Computed values

Compound & Case & Theory & Remark & Initial-state O 1s binding-energy shift (relative to its element's mean in the defect-free film) [eV] & Initial-state O 1s binding-energy shift (relative to the same atom without the defect) [eV] \\
\hline
amorphous indium gallium zinc oxide with an atomic ratio of In:Ga:Zn = 2:1:3 & O atom (bonded to 3 In and 1 Zn; 3.13 Å from the defect) at interstitial H (charge +1; as a hydroxyl; nearest metals Zn at 2.3 Å, Zn at 2.5 Å, Zn at 2.5 Å, Zn at 2.6 Å and Ga at 2.8 Å) & DFT (r2SCAN) & not checked against measurements; a learned potential made the glass; without the cell's charged background, about 0.2 eV higher per unit of positive charge; with the core hole its sign may differ & -0.23 & -0.01 \\
gallium zinc oxide (amorphous, 5 Ga per 1 Zn) & O atom (bonded to 3 Ga; 2.83 Å from the defect) at interstitial H (charge +1; as a hydroxyl; nearest metals Ga at 2.4 Å, Ga at 2.4 Å, Ga at 2.8 Å, Zn at 2.9 Å and Ga at 3.0 Å) & DFT (r2SCAN) & not checked against measurements; a learned potential made the glass; without the cell's charged background, about 0.2 eV higher per unit of positive charge; with the core hole its sign may differ & 0.44 & 0.07 \\
gallium zinc oxide (amorphous, 1 Ga per 1 Zn) & O atom (bonded to 1 Ga and 2 Zn; 3.21 Å from the defect) at interstitial H (charge -1; as a hydroxyl; nearest metals Zn at 2.6 Å, Ga at 2.6 Å, Zn at 2.7 Å, Zn at 2.8 Å and Ga at 2.9 Å) & DFT (r2SCAN) & not checked against measurements; a learned potential made the glass; metals trap two of the electrons; without the cell's charged background, about 0.2 eV higher per unit of positive charge; with the core hole its sign may differ & -0.41 & -0.08 \\
indium gallium oxide (amorphous, 1 In per 5 Ga) & O atom (bonded to 3 Ga; 2.45 Å from the defect) at an O vacancy with two H 4.0 and 5.8 Å away (charge +2; as one H on metal and a hydroxyl; the missing O was bonded to 3 Ga; the metals nearest to the vacant site are Ga at 2.1 Å, Ga at 2.2 Å, Ga at 2.6 Å, Ga at 2.8 Å and Ga at 3.0 Å) & DFT (r2SCAN) & not checked against measurements; a learned potential made the glass; includes a lasting rearrangement of the glass; without the cell's charged background, about 0.2 eV higher per unit of positive charge; with the core hole its sign may differ & 0.40 & 0.08 \\
amorphous In-Ga-Zn oxide (In:Ga:Zn = 3:1:1) & O atom (bonded to 2 In and 2 Zn; 2.84 Å from the defect) at interstitial H (charge -1; as H on metal; nearest metals In at 1.9 Å, In at 2.2 Å, Ga at 2.8 Å, Zn at 2.9 Å and In at 2.9 Å) & DFT (r2SCAN) & not checked against measurements; a learned potential made the glass; usually not the lowest form at this charge; without the cell's charged background, about 0.2 eV higher per unit of positive charge; with the core hole its sign may differ & -0.30 & -0.41 \\
amorphous-phase InGaZnO$_{4}$ & O atom (neighbours Zn at 1.88 Å (which has 4 O), Zn at 2.02 Å (4 O), Zn at 2.03 Å (4 O), In at 2.31 Å (4 O); 2.54 Å from the defect) at an O vacancy holding one H (charge -1; as H on metal; the missing O was bonded to 2 In, 1 Ga and 1 Zn; nearest metals In at 1.8 Å, Zn at 1.9 Å, Ga at 2.3 Å, In at 2.6 Å and Zn at 3.0 Å) & DFT (r2SCAN) & not checked against measurements; a learned potential made the glass; it may ionize in a larger cell; metals trap two of the electrons, and in HSE06 such forms are almost never as stable as charge +1; without the cell's charged background, about 0.2 eV higher per unit of positive charge; with the core hole its sign may differ & -0.54 & -0.65 \\
amorphous indium gallium zinc oxide with an atomic ratio of In:Ga:Zn = 1:4:1 & O atom (bonded to 2 Ga and 1 Zn; 3.61 Å from the defect) at an O vacancy holding two H (charge 0; as two H on metals; the missing O was bonded to 2 Ga and 1 Zn; nearest metals Ga at 1.8 Å, Ga at 2.4 Å, Zn at 2.6 Å, Ga at 3.0 Å and Ga at 3.6 Å) & DFT (r2SCAN) & not checked against measurements; a learned potential made the glass; includes a lasting rearrangement of the glass; with the core hole its sign may differ & -0.03 & 0.00 \\
amorphous-phase Ga$_{2}$O$_{3}$ & O atom (bonded to 3 Ga; 3.12 Å from the defect) at an O vacancy holding two H (charge +2; as one H on metal and a hydroxyl; the missing O was bonded to 3 Ga; nearest metals Ga at 1.8 Å, Ga at 1.8 Å, Ga at 2.3 Å, Ga at 2.9 Å and Ga at 3.3 Å) & DFT (r2SCAN) & not checked against measurements; a learned potential made the glass; without the cell's charged background, about 0.2 eV higher per unit of positive charge; with the core hole its sign may differ & 0.05 & 0.24 \\
amorphous In-Ga-Zn oxide (In:Ga:Zn = 1:3:6) & O atom (bonded to 1 Ga and 2 Zn; 2.85 Å from the defect) (the higher in shift of 2 such) at interstitial H (charge -1; as H on metal; nearest metals Zn at 1.6 Å, Zn at 1.9 Å, Zn at 2.7 Å, Ga at 2.9 Å and Zn at 3.3 Å) & DFT (r2SCAN) & not checked against measurements; a learned potential made the glass; usually not the lowest form at this charge; includes a lasting rearrangement of the glass; without the cell's charged background, about 0.2 eV higher per unit of positive charge; with the core hole its sign may differ & -0.31 & -0.19 \\
amorphous indium gallium zinc oxide with an atomic ratio of In:Ga:Zn = 3:2:1 & O atom (bonded to 1 In and 2 Ga; 3.54 Å from the defect) at an O vacancy with one H 2.4 Å away (charge -1; as H on metal; the missing O was bonded to 1 In, 1 Ga and 2 Zn; the metals nearest to the vacant site are In at 1.7 Å, In at 1.9 Å, Ga at 2.5 Å, In at 2.5 Å and In at 3.4 Å) & DFT (r2SCAN) & not checked against measurements; a learned potential made the glass; it may ionize in a larger cell; metals trap two of the electrons, and in HSE06 such forms are almost never as stable as charge +1; without the cell's charged background, about 0.2 eV higher per unit of positive charge; with the core hole its sign may differ & -0.04 & -0.02 \\
indium zinc oxide (amorphous, 5 In per 1 Zn) & O atom (bonded to 2 In and 2 Zn; 2.67 Å from the defect) at interstitial H (charge -1; as H on metal; nearest metals In at 1.9 Å, In at 1.9 Å, In at 3.1 Å, In at 3.3 Å and Zn at 3.4 Å) & DFT (r2SCAN) & not checked against measurements; a learned potential made the glass; usually not the lowest form at this charge; without the cell's charged background, about 0.2 eV higher per unit of positive charge; with the core hole its sign may differ & 0.20 & -0.28 \\
amorphous Ga-Zn oxide (Ga:Zn = 1:2) & O atom (bonded to 1 Ga and 2 Zn; 3.27 Å from the defect) at an O vacancy holding one H (charge -1; as H on metal; the missing O was bonded to 1 Ga and 2 Zn; nearest metals Zn at 1.4 Å, Ga at 1.6 Å, Zn at 2.3 Å, Zn at 3.2 Å and Zn at 3.3 Å) & DFT (r2SCAN) & not checked against measurements; a learned potential made the glass; metals trap two of the electrons, and in HSE06 such forms are almost never as stable as charge +1; without the cell's charged background, about 0.2 eV higher per unit of positive charge; with the core hole its sign may differ & -0.87 & -0.27 \\
amorphous indium gallium zinc oxide with an atomic ratio of In:Ga:Zn = 2:1:1 & O atom (bonded to 3 In and 1 Zn; 4.00 Å from the defect) at an O vacancy (charge 0; the missing O was bonded to 1 In and 2 Ga; nearest metals In at 1.6 Å, Ga at 1.7 Å, Ga at 2.2 Å, Zn at 3.4 Å and Zn at 3.5 Å) & DFT (r2SCAN) & not checked against measurements; a learned potential made the glass; with the core hole its sign may differ & 0.23 & 0.08 \\
indium zinc oxide (amorphous, 1 In per 5 Zn) & O atom (neighbours Zn at 1.92 Å (which has 3 O), Zn at 1.94 Å (4 O), In at 2.13 Å (6 O); 3.17 Å from the defect) at interstitial H (charge -1; as H on metal; nearest metals Zn at 1.7 Å, Zn at 1.7 Å, Zn at 1.7 Å, Zn at 3.3 Å and Zn at 3.4 Å) & DFT (r2SCAN) & not checked against measurements; a learned potential made the glass; usually not the lowest form at this charge; without the cell's charged background, about 0.2 eV higher per unit of positive charge; with the core hole its sign may differ & -0.61 & -0.66 \\
amorphous In-Ga-Zn oxide (In:Ga:Zn = 4:1:1) & O atom (bonded to 3 In; to 3 In and 1 Ga without the defect; 3.03 Å from the defect) at an O vacancy with one H 3.2 Å away (charge -1; as H on metal; the missing O was bonded to 2 In, 1 Ga and 1 Zn; the metals nearest to the vacant site are Ga at 1.5 Å, In at 1.9 Å, In at 2.1 Å, Ga at 3.7 Å and In at 3.8 Å) & DFT (r2SCAN) & not checked against measurements; a learned potential made the glass; it may ionize in a larger cell; metals trap two of the electrons, and in HSE06 such forms are almost never as stable as charge +1; includes a lasting rearrangement of the glass; without the cell's charged background, about 0.2 eV higher per unit of positive charge; with the core hole its sign may differ & -0.69 & -0.88 \\
amorphous indium gallium zinc oxide with an atomic ratio of In:Ga:Zn = 5:1:6 & O atom (bonded to 2 In and 2 Zn; 2.65 Å from the defect) at interstitial H (charge -1; as a hydroxyl; nearest metals In at 2.7 Å, Zn at 2.7 Å, Ga at 2.8 Å, Zn at 2.8 Å and Zn at 3.3 Å) & DFT (r2SCAN) & not checked against measurements; a learned potential made the glass; it may ionize in a larger cell; metals trap two of the electrons, and in HSE06 such forms are almost never as stable as charge +1; without the cell's charged background, about 0.2 eV higher per unit of positive charge; with the core hole its sign may differ & -0.28 & 0.06 \\